Calculated properties

r2SCAN+rVV10 run on α-cristobalite SiO2(101) with 4.9 single silanols per nm², etch step (*O)Si(CH3)3 + H2O(g) → *OH + Si(CH3)3(OH)(g) (H2O breaking the last Si-O back bond), 1.63 nm² cell finished: interatomic distance between the newly bonded O and H atoms in the product = 0.97 Å
r2SCAN+rVV10 run on surface-hydroxylated anatase TiO₂(001) (4.7 OH_t/nm²), surface Ti atom (bonded to 5 O, and to N of the adsorbate; 1.4 Å below the adsorbate-free surface's top heavy atom) beside reacted Hf(NMe2)4 (turned into C8H25HfN4 (with H from the slab, on O and Ti)), surface concentration Γ = 0.78 nm⁻² (remark: the real surface's full reconstruction is left out; other products may be lower) finished: smallest bond length d(Ti–O) = 1.80 Å, distance from Ti to its farthest bonded O neighbor = 2.16 Å, d(Ti–N_ads) = 2.17 Å
DFT-r2SCAN run on amorphous InGaZnO₄ cooled from the melt at 3 K/ps, O atom (of a hydroxyl; neighbours Ga at 1.88 Å (which has 4 O), In at 2.18 Å (6 O); H at 0.997 Å; 1.0 Å from the defect) at interstitial H (charge +1; as a hydroxyl; nearest metals Ga at 2.3 Å, In at 2.5 Å, In at 2.8 Å, In at 3.1 Å and Zn at 3.2 Å) (remark: such values missed their lab check; a learned potential made the glass; the sign means little, as η is near 1) finished: ¹⁷O QCC (C_Q) = -4.82 MHz, asymmetry η_Q of the quadrupole coupling tensor = 0.93
r2SCAN+rVV10 run on wurtzite Al0.75Sc0.25N with Si on 6.25% of the cation sites and compensating vacancies on 2.08% of the cation sites, (0001) film at +2% biaxial strain, one quasi-random Al32Sc12Si3N48 cell finished: Bader charge of Al (average) = 2.49 e, Bader charge of Sc (average) = 1.90 e, Bader charge of Si (average) = 3.12 e, Bader charge of N (average) = -2.33 e
transition-state theory on rev-vdW-DF2//r2SCAN+rVV10 run on bare (111) face of copper, reaction C2F3O2* → CF3* + CO2 at a full inhibitor layer of CF3COOH (bound by CF3COOH → C2O2F3* + ½ H2; 6.1 per nm²), surface cell area 1.48 nm² (remark: r2SCAN+rVV10 missed its lab check on layers' densities and losses; other bonds change too; with estimated vibrations) finished: forward Arrhenius activation energy at 250 °C = 2.64 eV, log10 of the forward reaction rate constant in s⁻¹, T = 250 °C = -12.2, base-10 logarithm of the reverse rate coefficient in s⁻¹ at 250 °C = 7.8
DFT-r2SCAN run on amorphous In-Ga-Zn oxide (In:Ga:Zn = 2:1:1), Zn atom (bonded to 4 O; 2.95 Å from the defect) at interstitial H (charge +1; as a hydroxyl; nearest metals Ga at 2.4 Å, In at 2.7 Å, In at 2.8 Å, Ga at 2.9 Å and Zn at 3.0 Å) (remark: not checked against measurements; a learned potential made the glass; without the cell's charged background, about 0.2 eV higher per unit of positive charge; with the core hole its sign may differ) finished: Zn 1s binding energy shift without final-state effects, relative to the Zn average in the defect-free film = 0.26 eV, initial-state Zn 1s core-level binding energy shift relative to the same atom in the defect-free structure = 0.05 eV
rev-vdW-DF2//r2SCAN+rVV10 run on tricarbonyl(2,3-dimethylbutadiene)ruthenium adsorbed on diamond(100)-(2×1), with one H on each dimer atom, coverage 0.99 per nm², intact (remark: not checked against measurements) finished: adsorption energy (negative if bound) = -0.47 eV
r2SCAN with a full core hole run on a-InGaZnO (In:Ga:Zn = 1:3:2), O atom (neighbours Ga at 1.85 Å (which has 5 O), Zn at 1.92 Å (4 O), Zn at 1.94 Å (4 O)), defect-free, melt-quenched sample 3, broadened by 1 eV, energy scale aligned to the experimental peak of ZnO (remark: not checked against measurements; a learned potential made the glass) finished: O K-edge σ_abs at peak 1 of 3 = 1.27 Mb, σ_peak (O K-edge, 2nd of 3 peaks) = 0.49 Mb, O K-edge NEXAFS cross section at the 3rd of 3 maxima = 0.47 Mb
rev-vdW-DF2 run on NH₃ adsorbed on Si-terminated MnP-type RhSi(011) (axes b < a < c) finished: change in zero-point energy upon adsorption = 0.11 eV, net Bader charge of the adsorbate = 0.01 e, Δφ on adsorption at 1.58 nm² per adsorbate = -0.76 eV, wavenumber of the stiffest harmonic adsorbate mode = 3404 cm-1
RPBE//rev-vdW-DF2 run on the reaction AlH2(N(CH3)3)* → AlH(N(CH3)3)* + H* on Mo(110) (remark: this method puts whole depositions too far uphill) finished: energy of reaction with all species adsorbed separately = -0.20 eV
PBEsol on r2SCAN geometries run on orthorhombic-phase Hf₀.₅Zr₀.₅O₂ layer contacted on both sides by W(001), with oxygen added at 6.0 atoms nm⁻², model's only W atom bonded to eight W and one O in the electrode in a stack (remark: atoms' shifts narrowly missed their lab check; one small model of the interface; the stack has a lower, rebuilt form) finished: initial-state W 4f core-level shift relative to the average line inside the electrode = 0.23 eV
DFT-HSE06 run on interstitial O in amorphous In-Zn oxide (In:Zn = 1:3), at a site where it rests at charge 0 as a peroxide ion, with O bonded to Zn at 1.95 Å, In at 2.21 Å, and O bonded to Zn at 1.95 Å, Zn at 2.06 Å (remark: a learned potential made the glass; not checked against measurements, and a related check on crystals missed; a single hole may be bound too weakly; one site in one model; includes a lasting rearrangement of the glass) finished: acceptor level (0/-1) below E_c = -0.48 eV, double acceptor level (-1/-2) below E_c = 1.12 eV, acceptor level (0/-1) above E_v = 2.55 eV, double acceptor level (-1/-2) above E_v = 0.95 eV
rev-vdW-DF2 run on the reaction SiCl3* → SiCl2* + Cl* on Sc/Si-terminated ScSi(010) (axes c < a < b) (remark: this method missed its lab check; the program warned about an electronic state; the saddle has no imaginary mode on a rigid slab; the barrier may be too low, as DFT didn't follow the whole path) finished: forward activation barrier from the adsorbed reactant = 0.00 eV
transition-state theory on rev-vdW-DF2//r2SCAN+rVV10 run on TiN (100), bare, reaction RuCp2 → C10H9Ru* + H* (by C-H scission, with the H going to the surface's N; RuCp2 = bis(cyclopentadienyl)ruthenium) at a full inhibitor layer of bis(dimethylamino)dimethylsilane (bound by SiMe2(NMe2)2 → SiC4H12N* + C2H6N*; 1.1 per nm²), 1.78 nm² supercell, gas pressure 10 Pa (remark: not checked against measurements; its electronic state is in doubt; the product can fall back, so it assumes a further step that takes 1 s; with estimated vibrations) finished: log10(r_net / s⁻¹) per site at 150 °C, competing reactions neglected = -21.4, log10(r_net / s⁻¹) per site at 250 °C, competing reactions neglected = -19.7, log10(r_net / s⁻¹) per site at 350 °C, competing reactions neglected = -18.4
r2SCAN on HSE06 geometries run on 4H-carborundum, Ni atom occupying a Si lattice site (Ni_Si), 4H polytype, charge -2, spin 1, on the hexagonal site of Si, about C3v symmetry, nucleus: Ni with 4 C at 2.01 to 2.03 Å, part of the defect and with the most spin (remark: not checked against measurements) finished: ⁶¹Ni quadrupole coupling constant = -40.1 MHz
scalar-relativistic r2SCAN run on an isolated pair of neutral Fe and Re atoms, lowest electronic state found, classical scattering by the repulsive part of the potential, Fe striking Re at rest, by laboratory energy (remark: not checked against measurements) finished: cross-section for nuclear stopping at an energy of 130 eV = 179 eV Å², cross-section for nuclear stopping at an energy of 390 eV = 360 eV Å², cross-section for nuclear stopping at an energy of 1300 eV = 711 eV Å², cross-section for nuclear stopping at an energy of 3900 eV = 1190 eV Å²
HSE06 on r2SCAN geometries run on GaAs (F-43m), slip by 1/2[1-10] on (111), in the shuffle set, with 10×10²⁰ free electrons per cm³ (remark: not checked against measurements; the cell has little or no gap) finished: unstable stacking fault energy γ_usf with relaxation only normal to the slip plane = 986 mJ/m²
DFT-HSE06 run on alpha-quartz germanium(IV) oxide (P3₁21, #152), Cr atom occupying a Ge lattice site (Cr_Ge) finished: nearest-neighbour distance d_NN of Cr (neighbour: O), charge -1 = 1.84 Å, Cr off-site displacement, q = -1 = 0.16 Å
B2GP-PLYP-D3(BJ)//ωB97X-D3(BJ) run on gaseous IrO(OH)2, name: dihydroxooxoiridium (remark: not checked against measurements) finished: vertical ionisation energy (VIE) = 9.18 eV, adiabatic IP = 9.05 eV, vertical EA = 1.30 eV
PBE0-D3(BJ) on r2SCAN+rVV10 geometries run on vitreous Al₂O₃, one Ar atom, at the bottleneck found in one amorphous cell, encircled by 5 Al and 5 O atoms, centered 1.9 Å from the closest unperturbed network atom, Ar and Al making the closest contact at 2.46 Å (remark: not checked against measurements; a learned potential made the glass; bonds of the glass change) finished: gas permeation barrier, taken as the maximum insertion energy along the easiest path through the glass with respect to the free gas = 4.92 eV, bottleneck energy of the easiest diffusion path through the glass, relative to the most stable site = 3.79 eV
a mean-field microkinetic model on RPBE//rev-vdW-DF2 (worse than guessing on published processes) run on thermally activated ALD of rhodium on Rh(111) with [Rh(η5-EtC5H4)(CO)2] in the first half-cycle and HCHO in the second, doses: 10 Pa for 2 s then 100 Pa for 10 s, with 5 s purges (remark: this model missed its lab check; the model has no sink for the precursor's carbon, so any that stays limits growth; unlimited, CVD-like growth from an endless supply of gas, with solid C favoured) finished: net growth per cycle (GPC) of Rh at 200 °C = 16 atoms/nm², net growth per cycle (GPC) of Rh at 300 °C = 220 atoms/nm², net growth per cycle (GPC) of Rh at 400 °C = 290 atoms/nm²
r2SCAN+rVV10 run on w-AlN:Lu with Lu at 8.33% of cation sites, (0001) film, -3% biaxial strain, one Al₄₄Lu₄N₄₈ SQS finished: calculated density = 4.268 g/cm³, effective polar phonon frequency perpendicular to the c axis = 693 cm-1, effective polar phonon frequency along the c axis = 629 cm-1
r2SCAN-D4/SMD//B3LYP-D4 run on the aqueous oxidation of the Si-C bond of Si(OH)3-CH2SiH3 (a cluster model of SiC or SiCO) by peracetic acid, 3 further explicit waters, etchant at 1 mol/L, multistep oxidation (remark: this method missed its lab check) finished: ΔG of the reactant complex vs. separated reactants (25 °C) = 9.8 kJ/mol, free energy of TS1 (Si–O formation with H transfer) relative to the isolated reactants at 25 °C = 88.1 kJ/mol, ΔG(separated reactants → intermediate adduct) at 25 °C = 49.9 kJ/mol, Gibbs energy of the second transition state relative to the separated reactants (C-O forms, Si-C breaks, O-O breaks and 3 H transfers, 25 °C) = 89.6 kJ/mol, relative Gibbs energy of the post-reaction complex (25 °C, separated reactants as zero) = -298.3 kJ/mol
LC-ωPBE-D3(BJ)/SMD//B3LYP-D4 run on aqueous scission of the silicon–nitrogen bond in Si(NH₂)₃-N(CH₃)₂ (a molecular model for SiCN) by HF in the presence of H₃O⁺, microsolvated by 3 additional H2O, c(preassociated etchant) = 1 mol/L, competing associative path, not the lowest path found (remark: this method missed its lab check; ωB97M-V's Si-N barriers are far below those from measured etch rates) finished: Gibbs free energy barrier at 25 °C (largest rise from the reactants or any preceding minimum) = 45.8 kJ/mol
TASK run on V_O with 2 N substituting for 2 adjacent O, near the amorphous HfO₂/amorphous In₂O₃ interface, at a depth of 0.0 Å in amorphous HfO₂ from interface 1 (remark: one site in one model; the defect moves or rebonds away from this site; includes a wider rearrangement of the stack; the same calculation in HSE06 missed its lab check) finished: (+3/+2) charge transition level above the VBM of amorphous In₂O₃ = 1.65 eV, (+2/0) charge transition level above the VBM of amorphous In₂O₃ = 1.65 eV
DD-PBE0 on HSE06 geometries run on bixbyite diindium trioxide, Mg atom occupying an In lattice site (Mg_In), charge 0, spin 1/2, on the In site with 6 O at a mean 2.19 Å, about C2 symmetry, nucleus: In with 6 O at 2.12 to 2.24 Å, 4.99 Å from the atom with the most spin, mean of 2 alike (remark: a lower, rearranged state exists; the isotropic part lacks core polarization) finished: isotropic hyperfine coupling constant a_iso for ¹¹⁵In = -12.4 MHz, anisotropic ¹¹⁵In hyperfine interaction constant b (A∥ = a + 2b) = 0.49 MHz
ωB97M-V//r2SCAN+rVV10 run on amorphous HfO₂ surface with OH groups at a density of 6.7 nm⁻², following the adsorption step Ru(DMBD)(CO)₃ → Ru(DMBD)(CO)₂* + CO, reaction Ru(dmbd)(CO)2* + H2 → RuH(CO)2(dmbd·H)* (and then RuC8H12O2 leaves to the gas), surface cell area 1.19 nm² (remark: not checked against measurements; one patch of a glass that a learned potential made; the precursor's own reaction is doubtful) finished: energy of the adsorbed products relative to the separated reactants, with surface annealing = -0.42 eV, overall reaction energy, separated reactants to separated products (annealed surface) = 0.57 eV, energy of desorption of the volatile product = 0.99 eV
rev-vdW-DF2 run on the reaction Al(CH3CH(CH2)CH3)2(iPr-amd)* → Al(CH3CH(CH2)CH3)2* + iPr-amd* on Al-terminated θ-CuAl2(001), iPr-amd: N,N'-diisopropylacetamidinate (remark: this method missed its lab check) finished: forward activation barrier from the adsorbed reactant = 0.38 eV, energy of the activated complex relative to the reactant in the gas phase = -0.74 eV
binary-encounter-Bethe (BEB) theory on Hartree-Fock orbitals with an ωB97M-V threshold run on gaseous MoO2Cl, name: chlorodioxomolybdenum (remark: not checked against measurements; Hartree-Fock's electronic state may differ from DFT's) finished: total ionization cross section at an incident electron energy of 70 eV = 8.97 Å², total ionization cross section at an incident electron energy of 100 eV = 9.06 Å², total ionization cross section at an incident electron energy of 200 eV = 7.61 Å², total ionization cross section at an incident electron energy of 500 eV = 4.68 Å², total ionization cross section at an incident electron energy of 1000 eV = 2.89 Å²
r2SCAN+rVV10 run on c-CeO₂(111) (fluorite, Fm-3m, free-standing slab, 5 cation layers), 1 O removed per 51 Å² of each surface, with 2 F added in place of each (remark: not checked against measurements) finished: effective coordination number (ECN) in cation layer 1 from the surface, top and bottom averaged = 6.8, effective coordination number (ECN) in cation layer 2 from the surface, top and bottom averaged = 8.0, effective coordination number (ECN) in cation layer 3 from the surface, top and bottom averaged = 8.0
ωB97M-V//ωB97X-D3(BJ) run on gas-phase dissociation Ag(MeCp)⁻ → Ag⁻ + MeCp (remark: not checked against measurements) finished: dissociation energy at 0 K = 1.55 eV
DFT-r2SCAN run on amorphous In-Zn oxide (In:Zn = 1:2), O atom (bonded to 2 In and 1 Zn; to 2 In and 2 Zn without the defect; 2.30 Å from the defect) at an O vacancy (charge +2; the missing O was bonded to 4 In; nearest metals In at 2.4 Å, In at 2.4 Å, In at 2.5 Å, In at 2.7 Å and Zn at 3.0 Å) (remark: such values missed their lab check; a learned potential made the glass; the structure isn't a minimum in HSE06) finished: ¹⁷O QCC (C_Q) = 2.84 MHz, asymmetry η_Q of the quadrupole coupling tensor = 0.21